r2SCAN predicts that Li substituting for Pt in K3PtH5 (space group P4/mbm) (1 in 4) has a total spin moment ms of the cell of 1 μB and a largest atomic spin magnetic moment of 0.111 μB.
PBEsol+U predicts that neutral interstitial Cu in LuF3 (space group Pm-3m) (simulation box of 32 atoms) has a total spin moment ms of the cell of 1 μB.